bare Cu(111) as against amorphous SiO₂ with 4.1 × 10¹⁴ OH/cm², initial uptake of (cyclopentadienyl)tris(dimethylamido)hafnium with no inhibitor, precursor at 10 Pa; transition-state theory on optB88-vdW//r²SCAN+rVV10 (no better than guessing on published processes) (remark: r2SCAN+rVV10 missed its lab check on sticking probabilities; first steps on ideal surfaces, not a film's selectivity; one patch of a glass that a learned potential made; the slab has a lower form; this approach missed its lab check on selectivity; uptake on Cu(111) may be too high); log10 of the Cu(111)/SiO₂ uptake rate ratio at 150 °C -0.1; log10 of the Cu(111)/SiO₂ uptake rate ratio at 250 °C -0.8; log10 of the Cu(111)/SiO₂ uptake rate ratio at 350 °C -1.6